First-principles data

crystal, symmetry, case, method, remark, result
h-boron nitride, P6₃/mmc, "nitrogen monovacancy next to a beryllium-for-boron substitution, at the measured lattice, charge -2, atom: B with 2 N at 1.51 to 1.58 Å, 1 B at 1.92 Å and 1 Be at 2.10 Å, 1.2 Å from the defect", r²SCAN, -, net Bader charge on B in the ground state 0.89 e; Δq_Bader(B) relative to the pristine bulk -1.33 e
RuO2, P42/mnm, "B trapped at a vacancy of O, B next to 4 O", r²SCAN, "run without spin, though r2SCAN would give the crystal moments", partial charge on boron from Bader analysis 2.40 e; V_Bader(B) 1.2 Å^3
zinc-blende GaAs, F-43m, "B on Ga's site next to Te on As's site, charge +1, atom: B with 3 As at 2.15 Å and 1 Te at 2.39 Å, part of the defect", r²SCAN, -, net Bader charge on B in the ground state 0.20 e
an extra B atom in amorphous Cu50Zr50, -, "relaxed from the largest voids, mean over sites", r²SCAN, a learned potential made the glass, net Bader charge on B in the relaxed resting position -1.44 e; Bader volume of B at rest 12.9 Å^3; μ(B) at the equilibrium site 0 μB; nearest-neighbour distance from B at its equilibrium position 2.19 angstrom
titanium disilicide, Cmcm, "Bᵢ migration, kick-out of Si by B, highest saddle for diffusion within the (010) plane, B coordinated by 3 Si + 3 Ti, host Si relaxed off lattice sites", r²SCAN, -, partial charge on boron from Bader analysis -1.84 e; V_Bader(B) 12.0 Å^3
4H-carborundum, P6₃mc, "phosphorus-for-carbon substitution next to a boron-for-carbon substitution, 4H polytype, charge 0, on the C site with 4 Si at 1.89 Å and the C site with 4 Si at 1.88 to 1.90 Å, atom: B with 4 Si at 1.89 to 1.91 Å, part of the defect", r²SCAN, -, net Bader charge on B in the ground state -2.61 e
excess B atom in non-crystalline Ni₅₀Ta₅₀, -, "initially placed in the largest voids and relaxed, averaged over sites", r²SCAN, a learned potential made the glass, "net atomic charge of B from Bader analysis, saddle point of the easiest hop -0.84 e; Bader volume of B at the saddle point of the lowest-barrier hop 9.5 Å^3; magnetic moment on B at the transition state for the lowest-energy-barrier hop 0 μB; nearest-neighbour distance of B at the saddle point of the lowest-barrier hop 1.92 angstrom"
one boron atom introduced into the amorphous Ru₅₀Ta₅₀ structure, -, "in one cell, at the highest saddle of the easiest endless path, with nearby atoms Ru 2.02, Ru 2.09, Ta 2.24, Ta 2.26, Ta 2.28, Ta 2.74, Ta 2.84 Å away", r²SCAN, a learned potential made the glass, AIM charge of B -0.81 e; est. partial vol. of B 8.8 Å^3; maximum host-atom displacement (Ru atom) 0.47 angstrom
an extra B atom in amorphous TiN, -, "in one cell, at the highest saddle of the easiest endless path, with nearby atoms N 1.43, Ti 2.33, Ti 2.36, Ti 2.38, Ti 2.38, Ti 2.76, Ti 2.84 Å away", r²SCAN, a learned potential made the glass, AIM charge of B 0.46 e; est. partial vol. of B 4.0 Å^3; maximum host-atom displacement (Ti atom) 0.39 angstrom
magnesium monoxide, -, "scandium-for-magnesium substitution next to a boron-for-magnesium substitution, charge 0, atom: B with 2 O at 1.47 to 1.50 Å and 2 Mg at 2.51 to 2.53 Å, part of the defect", r²SCAN, -, net Bader charge on B in the ground state 1.02 e
ditantalum carbide, P3̄m1, "Bᵢ migration, highest-energy transition state of 3D migration, B with 6 Ta and 1 C neighbors, host C off-site", r²SCAN, -, partial charge on boron from Bader analysis -1.82 e; V_Bader(B) 11.8 Å^3